Computed values

- amorphous Al2O3 with 7.2 OH/nm², reaction C4H7O2* + H* → C3H8 + CO2* at a full inhibitor layer of butanoic acid (bound by nPrCOOH + OH* → C4H7O2* + H2O; 4.5 per nm²), simulation cell cross-section 1.11 nm²: transition-state theory on ωB97M-V//r2SCAN+rVV10 (remark: r2SCAN+rVV10 missed its lab check on layers' densities and losses; a product that is written as adsorbed lies loose; one patch of a glass that a learned potential made; other bonds change too; the loss may only thin the layer; the slab has a lower form; with estimated vibrations) log10 of the net turnover frequency in s⁻¹ at 150 °C, neglecting competing reactions -20.0, log10 of the net turnover frequency in s⁻¹ at 250 °C, neglecting competing reactions -13.6, log10 of the net turnover frequency in s⁻¹ at 350 °C, neglecting competing reactions -9.3, log10 of the net turnover frequency in s⁻¹ at 450 °C, neglecting competing reactions -6.2
- amorphous Si3N4 with 4.3 NH2 and 4.3 NH per nm², reaction N-H* + Ru(tmm)(CO)3 → N-Ru(CO)3(tmm·H)* (Ru(tmm)(CO)3 = tricarbonyl(trimethylenemethane)ruthenium) at a full inhibitor layer of acetic acid (bound by AcOH + NH2* → C2H3O2* + NH3; 4.3 per nm²), less one molecule per cell,, 1.16 nm² cell, gas at 10 Pa: transition-state theory on HSE06-D3(BJ)//r2SCAN+rVV10 (remark: not checked against measurements; from a constrained structure, not a true saddle; its edge-sharing tetrahedra may be unusually reactive; one patch of a glass that a learned potential made; the product can fall back, so it assumes a further step that takes 1 s; the slab has a lower form; the true top may be higher; with estimated vibrations) log10 of the net turnover frequency in s⁻¹ at 150 °C, neglecting competing reactions -20.7, log10 of the net turnover frequency in s⁻¹ at 250 °C, neglecting competing reactions -19.3, log10 of the net turnover frequency in s⁻¹ at 350 °C, neglecting competing reactions -18.4
- bare Ru(0001) surface, reaction Ru(cymene)(chd) → C16H21Ru* + H* (by C-H scission; Ru(cymene)(chd) = (1,3-cyclohexadiene)(p-cymene)ruthenium) at a full inhibitor layer of (dimethylamino)trimethylsilane (bound by SiMe3(NMe2) → SiC5H14N* + ½ H2; 1.9 per nm²), 1.57 nm² surface unit cell, gas-phase pressure of 10 Pa: transition-state theory on rev-vdW-DF2//r2SCAN+rVV10 (remark: not checked against measurements; assumes that the H is carried off; the inhibitors move aside, over an unknown barrier; with estimated vibrations) log10 of the net turnover frequency in s⁻¹ at 150 °C, neglecting competing reactions -14.1, log10 of the net turnover frequency in s⁻¹ at 250 °C, neglecting competing reactions -11.9, log10 of the net turnover frequency in s⁻¹ at 350 °C, neglecting competing reactions -10.4
- methylated amorphous SiO2 as a model for SiOCH, with 2.8 Si–CH3 nm⁻² and 1.4 OH nm⁻², reaction O-H* + MoCl5 → O-MoCl4* + HCl at a full inhibitor layer of acetic acid (bound by AcOH + OH* → C2H3O2* + H2O; 0.7 per nm²), 1.45 nm² surface unit cell, gas-phase pressure of 10 Pa: transition-state theory on optB88-vdW//r2SCAN+rVV10 (remark: not checked against measurements; one patch of a glass that a learned potential made; the slab may have a lower form; with estimated vibrations) log10 of the net turnover frequency in s⁻¹ at 250 °C, neglecting competing reactions -14.9, log10 of the net turnover frequency in s⁻¹ at 400 °C, neglecting competing reactions -11.8, log10 of the net turnover frequency in s⁻¹ at 550 °C, neglecting competing reactions -9.8
- bare W(110) surface, reaction MoCl5 → MoCl4* + Cl* at a full inhibitor layer of C6H6 (bound by C6H6 → C6H5* + ½ H2; 2.7 per nm²), 1.48 nm² surface unit cell, gas-phase pressure of 10 Pa: transition-state theory on optB88-vdW//r2SCAN+rVV10 (remark: not checked against measurements; each molecule is taken to wait as the bound ion; from a constrained structure, not a true saddle; the adsorbed precursor is ionized, so this holds only at about one per cell; the inhibitors move aside, over an unknown barrier; the product can fall back, so it assumes a further step that takes 1 s; the rate leaves out the wait in a deeper state, so may be far too fast; the top may be a constrained point on the way into the layer; with estimated vibrations) log10 of the net turnover frequency in s⁻¹ at 250 °C, neglecting competing reactions -4.5, log10 of the net turnover frequency in s⁻¹ at 400 °C, neglecting competing reactions -1.9, log10 of the net turnover frequency in s⁻¹ at 550 °C, neglecting competing reactions -2.7
- amorphous WO3 surface bearing 4.1 OH groups per square nanometer, a model of the native oxide on W metal, reaction O-H* + Ru(tmm)(CO)3 → O-Ru(CO)3(tmm·H)* (Ru(tmm)(CO)3 = tricarbonyl(trimethylenemethane)ruthenium) at a full inhibitor layer of trimethoxy(propyl)silane (bound by Si(nPr)(OMe)3 + H* → SiC5H13O2* + CH4O; 2.0 per nm²), 1.46 nm² surface unit cell, gas-phase pressure of 10 Pa: transition-state theory on r2SCAN+rVV10 (remark: not checked against measurements; a structure isn't fully relaxed; an upper limit; from a constrained structure, not a true saddle; one patch of a glass that a learned potential made; other bonds change too; the final products' energy is unknown; the true top may be higher; with estimated vibrations) log10 of the net turnover frequency in s⁻¹ at 150 °C, neglecting competing reactions -10.8, log10 of the net turnover frequency in s⁻¹ at 250 °C, neglecting competing reactions -8.8, log10 of the net turnover frequency in s⁻¹ at 350 °C, neglecting competing reactions -7.5
- bare Mo(110) surface, reaction MoO2Cl2 → MoO2Cl* + Cl* at a full inhibitor layer of C6H6 (bound by C6H6 → C6H5* + ½ H2; 2.6 per nm²), 1.54 nm² surface unit cell, gas-phase pressure of 10 Pa: transition-state theory on rev-vdW-DF2//r2SCAN+rVV10 (remark: not checked against measurements; from a constrained structure, not a true saddle; the inhibitors move aside, over an unknown barrier; the rate leaves out the wait in a deeper state, so may be far too fast; the top may be a constrained point on the way into the layer; with estimated vibrations) log10 of the net turnover frequency in s⁻¹ at 250 °C, neglecting competing reactions 4.0, log10 of the net turnover frequency in s⁻¹ at 400 °C, neglecting competing reactions 3.2, log10 of the net turnover frequency in s⁻¹ at 550 °C, neglecting competing reactions 1.2
- amorphous Ta2O5 with 4.7 OH per nm², reaction O-H* + Ru(tmm)(CO)3 → O-Ru(CO)3(tmm·H)* (Ru(tmm)(CO)3 = tricarbonyl(trimethylenemethane)ruthenium) at a full inhibitor layer of ethanol (bound by EtOH + OH* → C2H5O* + H2O; 4.7 per nm²), less one molecule per cell,, 1.27 nm² cell, gas at 10 Pa: transition-state theory on r2SCAN+rVV10 (remark: not checked against measurements; one patch of a glass that a learned potential made; the product can fall back, so it assumes a further step that takes 1 s; the slab has a lower form; with estimated vibrations) log10 of the net turnover frequency in s⁻¹ at 150 °C, neglecting competing reactions -7.8, log10 of the net turnover frequency in s⁻¹ at 250 °C, neglecting competing reactions -7.1, log10 of the net turnover frequency in s⁻¹ at 350 °C, neglecting competing reactions -8.1
- bare Cu(111) surface, reaction [C6H6N]* + SiH2I2 → I* + [C6H6N]SiH2I at a full inhibitor layer of aniline (bound by aniline → C6H6N* + ½ H2; 5.4 per nm²), 1.48 nm² surface unit cell, gas-phase pressure of 10 Pa: transition-state theory on optB88-vdW//r2SCAN+rVV10 (remark: not checked against measurements; a lower path may exist; from a constrained structure, not a true saddle; the final products' energy is unknown; with estimated vibrations) log10 of the net turnover frequency in s⁻¹ at 250 °C, neglecting competing reactions -42.6, log10 of the net turnover frequency in s⁻¹ at 400 °C, neglecting competing reactions -32.9, log10 of the net turnover frequency in s⁻¹ at 550 °C, neglecting competing reactions -26.6
- clean TiN(100) surface, reaction Ru(PhEt)(Et-chd) → Ru(PhEt)* + Et-chd* (Ru(PhEt)(Et-chd) = (1-ethyl-1,4-cyclohexadiene)(ethylbenzene)ruthenium) at a full inhibitor layer of ethanol (bound by EtOH → C2H5O* + ½ H2; 6.7 per nm²), less one molecule per cell,, 1.78 nm² surface unit cell, gas-phase pressure of 10 Pa: transition-state theory on rev-vdW-DF2//r2SCAN+rVV10 (remark: not checked against measurements; from a constrained structure, not a true saddle; its electronic state is in doubt; the final products' energy is unknown; with estimated vibrations) log10 of the net turnover frequency in s⁻¹ at 150 °C, neglecting competing reactions -63.1, log10 of the net turnover frequency in s⁻¹ at 250 °C, neglecting competing reactions -51.3, log10 of the net turnover frequency in s⁻¹ at 350 °C, neglecting competing reactions -43.2
- amorphous HfO2 with 6.7 OH/nm², reaction O-H* + Hf(NMe2)4 → O-Hf(NMe2)3* + HNMe2 (Hf(NMe2)4 = tetrakis(dimethylamido)hafnium) at a full inhibitor layer of butanethiol (bound by BuSH + OH* → C4H9S* + H2O; 3.3 per nm²), less one molecule per cell,, 1.19 nm² surface unit cell, gas-phase pressure of 10 Pa: transition-state theory on rev-vdW-DF2//r2SCAN+rVV10 (remark: not checked against measurements; an unconfirmed saddle; one patch of a glass that a learned potential made; the separated products may be too high; with estimated vibrations) log10 of the net turnover frequency in s⁻¹ at 150 °C, neglecting competing reactions 3.1, log10 of the net turnover frequency in s⁻¹ at 250 °C, neglecting competing reactions 1.4, log10 of the net turnover frequency in s⁻¹ at 350 °C, neglecting competing reactions 0.2